Computed values

r2SCAN meta-GGA predicts that an O atom (of a hydroxyl; neighbours Zn at 1.91 Å (which has 4 O), Ga at 2.13 Å (5 O), In at 2.31 Å (6 O); H at 0.979 Å; 0.98 Å from the defect) at interstitial H (charge +1; as a hydroxyl; nearest metals Zn at 2.2 Å, In at 2.5 Å, In at 2.6 Å, Ga at 2.6 Å and In at 2.7 Å) in amorphous InGaZnO4 (remark: such values missed their lab check; a learned potential made the glass) has a C_Q(¹⁷O) of -5.77 MHz and a quadrupolar asymmetry parameter ηQ of 0.68.